Q: What does phonons alone in r2SCAN, at 300 K give for tetragonal TiZn$_{2}$Al (space group P4/mmm) (spin-orbit: if heavy)?
A: The ρ$_{ph}$(300 K) from r2SCAN with any SOC correction is 9.81 uOhm cm and the electron MFP at 300 K (r²SCAN, incl. SOC correction if any) is 15.9 nm.

Q: What does phonons alone in r2SCAN, at 300 K give for Sc2AsSe (space group R-3m) (spin-orbit: if heavy)?
A: The ρ$_{ph}$(300 K) from r2SCAN with any SOC correction is 18.95 uOhm cm and the electron MFP at 300 K (r²SCAN, incl. SOC correction if any) is 8.2 nm.

Task: estimate the phonons alone in r2SCAN, at 300 K result for YScZr2N4 (space group P4/mmm) (spin-orbit: if heavy).
Answer: ρ$_{ph}$(300 K) from r2SCAN with any SOC correction 15.97 uOhm cm and electron MFP at 300 K (r²SCAN, incl. SOC correction if any) 8.4 nm

Task: estimate the phonons alone in r2SCAN, at 300 K result for tetragonal Rh$_{3}$ZnGa$_{2}$ (space group P4/mmm) (spin-orbit: if heavy).
Answer: ρ$_{ph}$(300 K) from r2SCAN with any SOC correction 4.10 uOhm cm and electron MFP at 300 K (r²SCAN, incl. SOC correction if any) 46.7 nm

Q: What does the Boltzmann equation for a metal (on r2SCAN's electron-phonon coupling, with PBEsol's spin-orbit correction) give for hexagonal Li$_{2}$Ir (space group P6/mmm) (spin-orbit: if heavy)?
A: The ρ$_{ph}$(300 K) from r2SCAN with any SOC correction is 4.33 uOhm cm, the lowest principal value of ρ$_{e}$-ph at 300 K from r2SCAN with any correction for spin-orbit interaction is 1.57 uOhm cm, the ρ$_{max}$/ρ$_{min}$ over directions (r2SCAN, SOC-corrected where applicable) is 22.52, the electron MFP at 300 K (r²SCAN, incl. SOC correction if any) is 23.3 nm, the electron Drude lifetime τ$_{D}$ at T = 300 K from r2SCAN, with spin–orbit correction if any is 26.2 fs and the r2SCAN resistivity of a square wire of width 8 nm at 300 K, including any spin-orbit correction is 2.7 uOhm cm.

Q: What does the Boltzmann equation for a metal (on r2SCAN's electron-phonon coupling, with PBEsol's spin-orbit correction) give for CsHf3Bi4Te (space group P6/mmm) (spin-orbit: if heavy)?
A: The ρ$_{ph}$(300 K) from r2SCAN with any SOC correction is 76.24 uOhm cm, the minimum eigenvalue of the electron-phonon resistivity tensor ρ$_{e}$-ph at 300 K is 51.14 uOhm cm, the ratio of the largest to the smallest principal resistivity is 80.43, the electron MFP at 300 K (r²SCAN, incl. SOC correction if any) is 4.1 nm, the electron Drude lifetime τ$_{D}$ at T = 300 K from r2SCAN, with spin–orbit correction if any is 7.3 fs and the r2SCAN resistivity of a square wire of width 8 nm at 300 K, including any spin-orbit correction is 66.4 uOhm cm.

Task: estimate the phonons alone in r2SCAN, at 300 K result for tetragonal ScZr$_{2}$N$_{3}$ (space group I4/mmm) (spin-orbit: if heavy).
Answer: ρ$_{ph}$(300 K) from r2SCAN with any SOC correction 13.96 uOhm cm and electron MFP at 300 K (r²SCAN, incl. SOC correction if any) 7.4 nm

Task: estimate the the Boltzmann equation for a metal (on r2SCAN's electron-phonon coupling, with PBEsol's spin-orbit correction) result for HfTaB2 (space group Amm2) (spin-orbit: if heavy).
Answer: ρ$_{ph}$(300 K) from r2SCAN with any SOC correction 12.81 uOhm cm, lowest principal value of ρ$_{e}$-ph at 300 K from r2SCAN with any correction for spin-orbit interaction 6.88 uOhm cm, ρ$_{max}$/ρ$_{min}$ over directions (r2SCAN, SOC-corrected where applicable) 3.59, electron MFP at 300 K (r²SCAN, incl. SOC correction if any) 10.0 nm, electron Drude lifetime τ$_{D}$ at T = 300 K from r2SCAN, with spin–orbit correction if any 15.1 fs and r2SCAN resistivity of a square wire of width 8 nm at 300 K, including any spin-orbit correction 12.8 uOhm cm

Task: estimate the phonons alone in r2SCAN, at 300 K result for TiSi2-type TiGe$_{2}$ (spin-orbit: if heavy).
Answer: ρ$_{ph}$(300 K) from r2SCAN with any SOC correction 13.90 uOhm cm and electron MFP at 300 K (r²SCAN, incl. SOC correction if any) 11.2 nm

Q: What does phonons alone in r2SCAN, at 300 K give for tetragonal LiZr$_{2}$Ge$_{2}$ (space group P4/mbm) (spin-orbit: if heavy)?
A: The ρ$_{ph}$(300 K) from r2SCAN with any SOC correction is 61.25 uOhm cm and the electron MFP at 300 K (r²SCAN, incl. SOC correction if any) is 5.3 nm.

Q: What does phonons alone in r2SCAN, at 300 K give for tetragonal Li$_{2}$Pd$_{5}$In$_{2}$ (space group P4/mmm) (spin-orbit: if heavy)?
A: The ρ$_{ph}$(300 K) from r2SCAN with any SOC correction is 10.95 uOhm cm and the electron MFP at 300 K (r²SCAN, incl. SOC correction if any) is 15.8 nm.

Q: What does phonons alone in r2SCAN, at 300 K give for CaRh2Si2 (space group I4/mmm) (spin-orbit: if heavy)?
A: The ρ$_{ph}$(300 K) from r2SCAN with any SOC correction is 10.83 uOhm cm and the electron MFP at 300 K (r²SCAN, incl. SOC correction if any) is 15.7 nm.

Q: What does phonons alone in r2SCAN, at 300 K give for hexagonal Sc$_{4}$AsSe$_{3}$ (space group P6$_{3}$/mmc) (spin-orbit: if heavy)?
A: The ρ$_{ph}$(300 K) from r2SCAN with any SOC correction is 31.13 uOhm cm and the electron MFP at 300 K (r²SCAN, incl. SOC correction if any) is 7.5 nm.

Q: What does the Boltzmann equation for a metal (on r2SCAN's electron-phonon coupling, with PBEsol's spin-orbit correction) give for tetragonal NbSiTe (space group P4/nmm) (spin-orbit: if heavy)?
A: The ρ$_{ph}$(300 K) from r2SCAN with any SOC correction is 28.50 uOhm cm, the lowest principal value of ρ$_{e}$-ph at 300 K from r2SCAN with any correction for spin-orbit interaction is 20.13 uOhm cm, the ρ$_{max}$/ρ$_{min}$ over directions (r2SCAN, SOC-corrected where applicable) is 8.43, the electron MFP at 300 K (r²SCAN, incl. SOC correction if any) is 7.5 nm, the electron Drude lifetime τ$_{D}$ at T = 300 K from r2SCAN, with spin–orbit correction if any is 14.6 fs and the r2SCAN resistivity of a square wire of width 8 nm at 300 K, including any spin-orbit correction is 36.7 uOhm cm.

Q: What does the Boltzmann equation for a metal (on r2SCAN's electron-phonon coupling, with PBEsol's spin-orbit correction) give for tetragonal ZrPd$_{2}$Pt (space group P4/mmm) (spin-orbit: if heavy)?
A: The ρ$_{ph}$(300 K) from r2SCAN with any SOC correction is 15.22 uOhm cm, the lowest principal value of ρ$_{e}$-ph at 300 K from r2SCAN with any correction for spin-orbit interaction is 14.84 uOhm cm, the ρ$_{max}$/ρ$_{min}$ over directions (r2SCAN, SOC-corrected where applicable) is 1.08, the electron mean free path λ (300 K) is 51.1 nm, the electron Drude lifetime τ$_{D}$ at T = 300 K from r2SCAN, with spin–orbit correction if any is 49.3 fs and the r2SCAN resistivity of a square wire of width 8 nm at 300 K, including any spin-orbit correction is 40.5 uOhm cm.

Task: estimate the phonons alone in r2SCAN, at 300 K result for hexagonal Zr$_{3}$B$_{2}$N$_{2}$ (space group P$\bar{6}$m2) (spin-orbit: if heavy).
Answer: ρ$_{ph}$(300 K) from r2SCAN with any SOC correction 27.84 uOhm cm and electron MFP at 300 K (r²SCAN, incl. SOC correction if any) 8.8 nm

Q: What does the Boltzmann equation for a metal (on r2SCAN's electron-phonon coupling, with PBEsol's spin-orbit correction) give for tetragonal CaHfSb (space group P4/nmm) (spin-orbit: if heavy)?
A: The ρ$_{ph}$(300 K) from r2SCAN with any SOC correction is 26.30 uOhm cm, the minimum eigenvalue of the electron-phonon resistivity tensor ρ$_{e}$-ph at 300 K is 18.23 uOhm cm, the ratio of the largest to the smallest principal resistivity is 12.52, the electron MFP at 300 K (r²SCAN, incl. SOC correction if any) is 17.3 nm, the electron Drude lifetime τ$_{D}$ at T = 300 K from r2SCAN, with spin–orbit correction if any is 23.7 fs and the r2SCAN resistivity of a square wire of width 8 nm at 300 K, including any spin-orbit correction is 39.3 uOhm cm.

Task: estimate the phonons alone in r2SCAN, at 300 K result for rhombohedral Ti$_{3}$B$_{4}$N (space group R$\bar{3}$m) (spin-orbit: if heavy).
Answer: ρ$_{ph}$(300 K) from r2SCAN with any SOC correction 21.67 uOhm cm and electron MFP at 300 K (r²SCAN, incl. SOC correction if any) 6.5 nm

Q: What does phonons alone in r2SCAN, at 300 K give for LaCuZn12 (space group Fm-3c) (spin-orbit: if heavy)?
A: The ρ$_{ph}$(300 K) from r2SCAN with any SOC correction is 14.72 uOhm cm and the electron MFP at 300 K (r²SCAN, incl. SOC correction if any) is 23.8 nm.

Task: estimate the phonons alone in r2SCAN, at 300 K result for rhombohedral Nb$_{3}$Mo$_{4}$ (space group R$\bar{3}$m) (spin-orbit: if heavy).
Answer: ρ$_{ph}$(300 K) from r2SCAN with any SOC correction 5.04 uOhm cm and electron MFP at 300 K (r²SCAN, incl. SOC correction if any) 18.4 nm

Q: What does the Boltzmann equation for a metal (on r2SCAN's electron-phonon coupling, with PBEsol's spin-orbit correction) give for cubic TaMo$_{3}$ (space group Fm$\bar{3}$m) (spin-orbit: if heavy)?
A: The ρ$_{ph}$(300 K) from r2SCAN with any SOC correction is 6.33 uOhm cm, the lowest principal value of ρ$_{e}$-ph at 300 K from r2SCAN with any correction for spin-orbit interaction is 6.33 uOhm cm, the ρ$_{max}$/ρ$_{min}$ over directions (r2SCAN, SOC-corrected where applicable) is 1.00, the electron MFP at 300 K (r²SCAN, incl. SOC correction if any) is 14.4 nm, the electron Drude lifetime τ$_{D}$ at T = 300 K from r2SCAN, with spin–orbit correction if any is 15.3 fs and the r2SCAN resistivity of a square wire of width 8 nm at 300 K, including any spin-orbit correction is 17.4 uOhm cm.

Q: What does phonons alone in r2SCAN, at 300 K give for tetragonal Pd$_{6}$Ag$_{5}$Zn (space group P4/mmm) (spin-orbit: if heavy)?
A: The ρ$_{ph}$(300 K) from r2SCAN with any SOC correction is 2.36 uOhm cm and the electron MFP at 300 K (r²SCAN, incl. SOC correction if any) is 50.6 nm.

Q: What does phonons alone in r2SCAN, at 300 K give for Ni3Be2Zn (space group P4/mmm) (spin-orbit: if heavy)?
A: The ρ$_{ph}$(300 K) from r2SCAN with any SOC correction is 4.24 uOhm cm and the electron MFP at 300 K (r²SCAN, incl. SOC correction if any) is 25.4 nm.

Task: estimate the the Boltzmann equation for a metal (on r2SCAN's electron-phonon coupling, with PBEsol's spin-orbit correction) result for rhombohedral LiMgTi$_{2}$TaC$_{2}$O$_{3}$ (space group R3m) (spin-orbit: if heavy).
Answer: ρ$_{ph}$(300 K) from r2SCAN with any SOC correction 37.76 uOhm cm, minimum eigenvalue of the electron-phonon resistivity tensor ρ$_{e}$-ph at 300 K 25.19 uOhm cm, ratio of the largest to the smallest principal resistivity 689.32, electron MFP at 300 K (r²SCAN, incl. SOC correction if any) 5.8 nm, electron Drude lifetime τ$_{D}$ at T = 300 K from r2SCAN, with spin–orbit correction if any 9.3 fs and r2SCAN resistivity of a square wire of width 8 nm at 300 K, including any spin-orbit correction 35.5 uOhm cm